With DFT-LDA, we obtain for Mo substituting for Nb in NbCu2 (space group P6/mmm) (1 in 12) a near-Fermi-level density of states (DOS, window half-width ≈ 0.4 eV) of 0.394 states/eV per atom.
Calculations on La3Ag3Ga6Al2In (space group F222) with optPBE-vdW yield a near-Fermi-level density of states (DOS, window half-width ≈ 0.4 eV) of 0.311 states/eV per atom and a mixing energy relative to LaAgGa2Al and LaAgGa2In in the I-4m2 structure of -0.091 meV per atom.
With AM05, we obtain for Ru5NiAl6 (space group P4/mmm) a near-Fermi-level density of states (DOS, window half-width ≈ 0.4 eV) of 0.650 states/eV per atom.
Calculations on PdAu9Ag2 (space group P4/mmm) with DFT (PBEsol) yield a near-Fermi-level density of states (DOS, window half-width ≈ 0.4 eV) of 0.292 states/eV per atom.